First-principles data

the (111) Cs2SnI6 surface [Fm-3m] (13.9 Å film) was studied in HSE06@PBE, where its calculated E_gap equals 1.20 eV.
Within HSE06@PBE, the (11-20) anti-CdCl2-type Cs2O surface (6.2 Å film) is found to have an ionization potential (IP) of 3.40 eV.
Within revPBE+D3, a neutral O vacancy (site 3 of 4) in Mg4GeSiO8 [P3m1] (28-atom cell) is found to have a calculated largest gap near EF of 3.080 eV and a calculated electronic gap between occupied and empty levels of 3.080 eV.
Within GGA-PBEsol, AgCuSn [I4/mmm] is found to have an electronic DOS in a window of about ±0.2 eV centered on the Fermi energy of 0.320 states/eV per atom, a Hill shear modulus of 19.46 GPa, an aggregate Young's modulus Y (VRH) of 54.47 GPa, an elastic constant C11 of 122.9 GPa, an elastic constant C12 of 54.51 GPa and an elastic constant C13 of 78.23 GPa.
Within WC, the (110) L21 Ru2FeSn surface (6.5 Å film) is found to have a magnetic moment per atom of 0.88 μB per atom.
Within vdW-DF-cx, the (010) LaTaO4 surface [P2/c] (17.0 Å film) is found to have an electron affinity of 2.87 eV.
Within GGA-PBEsol, InGa2Sb3 [I-4m2] (remark: without LO-TO splitting) is found to have a highest phonon wavenumber at q = 0 (without LO–TO splitting) of 208 cm-1.
Neutral As_Al in WZ AlAs (36-atom cell) was studied in LDA, where its average displacement of first-nearest-neighbor atoms away from the defect site equals 0.126 Å and its maximum host-atom displacement equals 0.126 Å.
Within r²SCAN, the (10-10) wurtzite CdO surface (9.3 Å film) is found to have a calculated E_gap of 0.57 eV. Experimentally, CdO (Fm-3m) has an optical gap of 2.29 eV (polycrystal, direct, Burstein-shifted, electron concentration 0.9 to 1.6e20 cm-3, photocurrent quantum yield spectra).
Within GGA-PBE, an atomically thin sheet of BiSbSTe2 is found to have a calculated largest gap near EF of 0.785 eV and a calculated electronic gap between occupied and empty levels of 0.785 eV.
Within GGA-PBEsol, Se_Br in YBi2O4Br [P4/mmm] (1 in 4) is found to have a substitution energy of 2.33 eV.
HfNb2C3 [C2/m] was studied in GGA-PBE, where its minimum atomic pair distance r_min equals 2.226 Å.